First-principles data

GaCl3 in P21/c, at 8 GPa | evGW0@PBEsol | calculated direct band gap: 5.590 eV
BaKAs in No. 189, same cell size and shape as KBaSb | PET-OMat-S (machine-learned potential) | elastic constant C11: -14.53 GPa | elastic constant C12: 48.58 GPa | elastic constant C13: 3.89 GPa | elastic constant C33: 29.74 GPa | elastic constant C44: 5.45 GPa
GeAt2 in No. 186, same cell size and shape as SnAt2 | RS-DDH | calculated VBM–CBM gap: 1.92 eV
Ga4MgLa in No. 191 | vdW-DF-cx | calculated VBM–CBM gap: 0.00 eV
Pb4Ni4Y3 in No. 71, same cell size and shape as Y3Ni4Ge4 | r2SCAN | average DOS within approximately ±0.4 eV of the Fermi level: 0.485 states/eV per atom
molybdenum trisulphide (MoS3) in No. 62, ε_biax = +1.2% in the (001) plane | rev-vdW-DF2 | CBM effective mass: 1.16 m₀
SnCdAg2Te4 in No. 121, uniaxial [001] strain of +1% | r2SCAN | E_onset (α = 10 μm⁻¹): 1.148 eV | 589 nm reflectivity: 25.97 % | real refractive index (589 nm): 2.875 | k at 589 nm: 0.720 | real refractive index (193 nm): 1.524 | k at 193 nm: 2.090
CaSrSSe in No. 160 | B1WC | calculated VBM–CBM gap: 3.04 eV
C14H10N4O4 in No. 2, uniaxial [100] strain of -0.8% | LDA | CBM effective mass: 3.55 m₀
Al3NiCo4 in No. 99, [001], [100] shear strain component = +2.25% | r2SCAN | magnetization M: 0.67 μ_B/atom
C14H4Se12 in P21 | PET-OMat-S+D3(BJ) (machine-learned potential) | G_H: 9.20 GPa | Young's modulus (Voigt–Reuss–Hill average): 22.61 GPa | Hill-averaged Poisson ratio: 0.229
FeCo4Pt in P6/mmm, +4.5% shear strain between [0001] and [11-20] | r2SCAN-L | calculated VBM–CBM gap: 0.00 eV
TiAsS4 in No. 10 | r2SCAN | 589 nm reflectivity: 27.48 % | real refractive index (589 nm): 2.576 | k at 589 nm: 1.192 | real refractive index (193 nm): 1.600 | k at 193 nm: 2.768
MgMn2Pt9 in P4/mmm | HSE06 | calculated VBM–CBM gap: 0.00 eV
Al5TaTi4 in No. 123, ε_biax = +0.8% in the (001) plane | r2SCAN | average volume per atom: 16.3 A^3/atom
Al8GaInAs4P6 in No. 6, ε_biax = +1.5% in the (001) plane | evGW@r2SCAN | calculated VBM–CBM gap: 2.15 eV
Sn2NiPdLa2 in No. 187 | PBEsol | volumetric mass density: 8.053 g cm⁻³ | mean NN distance: 2.873 angstrom | lattice constant a: 4.644 angstrom | lattice constant c: 7.511 angstrom | mean distance d_avg of the 3 nearest atoms from the Sn site: 2.681 angstrom
Gd2S3-type yttrium(III) oxide, (001) plane strained biaxially by +1.6%, remaining dimensions unchanged | PBEsol | CBM effective mass: 0.70 m₀
Au6MnHf in No. 12 | PBEsol | formation energy from the elements: -0.26 eV/atom
CaFeGe2 in Cmcm | r2SCAN | average DOS within approximately ±0.2 eV of the Fermi level: 0.494 states/eV per atom | highest spin moment of any atom: 2.405 μ_B
Ag2AsOF5 in Imm2, -1% biaxial strain in the (001) plane | PBEsol | average volume per atom: 16.9 A^3/atom
InTe2 in Pa-3 | LDA (remark: doubtful: it includes the strain energy of another functional's geometry) | formation energy from the elements: -0.04 eV/atom
SnInAu6 in No. 187 | PBEsol | average volume per atom: 18.2 A^3/atom
KNbO3 in Amm2, at 10 GPa | HSE06 | lattice constant a: 3.910 angstrom | length of lattice vector b: 5.564 angstrom | lattice constant c: 5.573 angstrom | volumetric mass density: 4.931 g cm⁻³ | mean NN distance: 2.064 angstrom | shortest Nb–neighbor distance in the first coordination shell: 1.882 angstrom [experiment: KNbO3 (distorted perovskite, Amm2) at ambient pressure: density = 4.62 g/cm³; KNbO3 (perovskite, Amm2): a = 4.007 Å (on the paper's own axes)]